Calculated properties

| formula | symmetry | functional | result |
|---|---|---|---|
| NiAl | #148 | DFT (r2SCAN) | bare conduction-electron plasma energy E$_{p}$ 2.53 eV; smallest principal Drude plasma energy ħω_p 2.20 eV; lowest plasmon energy 18.99 eV; absorptance averaged over the solar spectrum in the opaque limit 45 %; luminous transmittance T$_{lum}$ for a 10 nm thin film 28 %; bandwidth of hyperbolic dispersion 0.00 eV |
| ScTl | #123 | DFT (r2SCAN) | bare conduction-electron plasma energy E$_{p}$ 4.48 eV; smallest principal Drude plasma energy ħω_p 3.78 eV; lowest plasmon energy 11.58 eV; absorptance averaged over the solar spectrum in the opaque limit 44 %; luminous transmittance T$_{lum}$ for a 10 nm thin film 22 %; bandwidth of hyperbolic dispersion 0.00 eV |
| PdSbSe$_{3}$ | #11 | r2SCAN+rVV10 | bare conduction-electron plasma energy E$_{p}$ 2.82 eV; smallest principal Drude plasma energy ħω_p 2.46 eV; lowest plasmon energy 18.55 eV; absorptance averaged over the solar spectrum in the opaque limit 46 %; luminous transmittance T$_{lum}$ for a 10 nm thin film 22 %; bandwidth of hyperbolic dispersion 0.00 eV |
| Pu$_{2}$TcAu | #123 | DFT (r2SCAN) | bare conduction-electron plasma energy E$_{p}$ 3.86 eV; smallest principal Drude plasma energy ħω_p 3.36 eV; lowest plasmon energy 12.01 eV; localized surface plasmon resonance quality factor −ε$_{1}$/ε$_{2}$ at 633 nm 0.04; absorptance averaged over the solar spectrum in the opaque limit 37 %; luminous transmittance T$_{lum}$ for a 10 nm thin film 17 % |
| Sr$_{5}$Al$_{9}$ | #166 | DFT (r2SCAN) | bare conduction-electron plasma energy E$_{p}$ 3.16 eV; smallest principal Drude plasma energy ħω_p 1.51 eV; lowest plasmon energy 12.04 eV; absorptance averaged over the solar spectrum in the opaque limit 41 %; luminous transmittance T$_{lum}$ for a 10 nm thin film 21 %; bandwidth of hyperbolic dispersion 0.08 eV |
| HfRhCuSn | #216 | DFT (r2SCAN) | bare conduction-electron plasma energy E$_{p}$ 1.68 eV; lowest plasmon energy 14.31 eV; interband transition threshold 0.95 eV; absorptance averaged over the solar spectrum in the opaque limit 48 %; luminous transmittance T$_{lum}$ for a 10 nm thin film 26 %; interband ε$_{2}$ averaged over 800–2500 nm 18 |
| LaPdCd | #189 | DFT (r2SCAN) | bare conduction-electron plasma energy E$_{p}$ 3.35 eV; smallest principal Drude plasma energy ħω_p 2.94 eV; lowest plasmon energy 10.43 eV; localized surface plasmon resonance quality factor −ε$_{1}$/ε$_{2}$ at 633 nm 0.51; absorptance averaged over the solar spectrum in the opaque limit 40 %; luminous transmittance T$_{lum}$ for a 10 nm thin film 37 % |
| Pt$_{3}$GaO$_{8}$ | #166 | r2SCAN+rVV10 | bare conduction-electron plasma energy E$_{p}$ 0.98 eV; smallest principal Drude plasma energy ħω_p 0.53 eV; lowest plasmon energy 9.52 eV; absorptance averaged over the solar spectrum in the opaque limit 80 %; luminous transmittance T$_{lum}$ for a 10 nm thin film 84 %; bandwidth of hyperbolic dispersion 0.00 eV |
| DyPtIn | P-62m | DFT (r2SCAN) | bare conduction-electron plasma energy E$_{p}$ 3.91 eV; smallest principal Drude plasma energy ħω_p 3.15 eV; lowest plasmon energy 14.18 eV; absorptance averaged over the solar spectrum in the opaque limit 46 %; luminous transmittance T$_{lum}$ for a 10 nm thin film 25 %; bandwidth of hyperbolic dispersion 0.00 eV |
| HfTa4Ir5 | P4/mmm | DFT (r2SCAN) | bare conduction-electron plasma energy E$_{p}$ 6.92 eV; smallest principal Drude plasma energy ħω_p 6.60 eV; absorptance averaged over the solar spectrum in the opaque limit 40 %; luminous transmittance T$_{lum}$ for a 10 nm thin film 21 %; bandwidth of hyperbolic dispersion 0.00 eV; interband ε$_{2}$ averaged over 800–2500 nm 12 |
| ScRu$_{4}$Ge$_{3}$ | #139 | DFT (r2SCAN) | bare conduction-electron plasma energy E$_{p}$ 4.60 eV; smallest principal Drude plasma energy ħω_p 4.09 eV; lowest plasmon energy 20.73 eV; absorptance averaged over the solar spectrum in the opaque limit 52 %; luminous transmittance T$_{lum}$ for a 10 nm thin film 23 %; bandwidth of hyperbolic dispersion 0.00 eV |
| CaRhAs | #198 | DFT (r2SCAN) | bare conduction-electron plasma energy E$_{p}$ 2.44 eV; lowest plasmon energy 12.86 eV; localized surface plasmon resonance quality factor −ε$_{1}$/ε$_{2}$ at 633 nm 0.04; absorptance averaged over the solar spectrum in the opaque limit 47 %; luminous transmittance T$_{lum}$ for a 10 nm thin film 32 %; interband ε$_{2}$ averaged over 800–2500 nm 31 |
| Sc4Cu2AuZn | R-3m | DFT (r2SCAN) | bare conduction-electron plasma energy E$_{p}$ 4.57 eV; smallest principal Drude plasma energy ħω_p 4.37 eV; lowest plasmon energy 12.80 eV; localized surface plasmon resonance quality factor −ε$_{1}$/ε$_{2}$ at 633 nm 0.21; absorptance averaged over the solar spectrum in the opaque limit 44 %; luminous transmittance T$_{lum}$ for a 10 nm thin film 47 % |
| Mn5Rh | Cmmm | DFT (r2SCAN) | bare conduction-electron plasma energy E$_{p}$ 3.48 eV; smallest principal Drude plasma energy ħω_p 2.42 eV; lowest plasmon energy 10.60 eV; absorptance averaged over the solar spectrum in the opaque limit 45 %; luminous transmittance T$_{lum}$ for a 10 nm thin film 18 %; bandwidth of hyperbolic dispersion 0.00 eV |
| Ni$_{2}$AuSe$_{3}$ | #164 | DFT (r2SCAN) | bare conduction-electron plasma energy E$_{p}$ 2.68 eV; smallest principal Drude plasma energy ħω_p 1.88 eV; lowest plasmon energy 19.18 eV; localized surface plasmon resonance quality factor −ε$_{1}$/ε$_{2}$ at 633 nm 0.12; absorptance averaged over the solar spectrum in the opaque limit 42 %; luminous transmittance T$_{lum}$ for a 10 nm thin film 21 % |
| Y$_{4}$Pt$_{3}$Ga$_{16}$ | #123 | DFT (r2SCAN) | bare conduction-electron plasma energy E$_{p}$ 3.42 eV; smallest principal Drude plasma energy ħω_p 2.18 eV; lowest plasmon energy 14.33 eV; localized surface plasmon resonance quality factor −ε$_{1}$/ε$_{2}$ at 633 nm 0.05; absorptance averaged over the solar spectrum in the opaque limit 39 %; luminous transmittance T$_{lum}$ for a 10 nm thin film 16 % |